Simulation summary

Within DFT-HSE06, C5CrMo2Zr2 [R3m, No. 160] (+1% uniaxial strain along [0001]) is found to have a density of states within about 0.2 eV of the Fermi energy of 0.165 states/eV per atom, a degree of spin polarisation around EF of -8.17 % and a largest atomic spin magnetic moment of 2.491 μ_B.
Within MACE-MPA-0 (machine-learned potential), B3Ta3W [R3m, No. 160] (at 12 GPa) is found to have an average volume per atom of 12.3 Å³ per atom.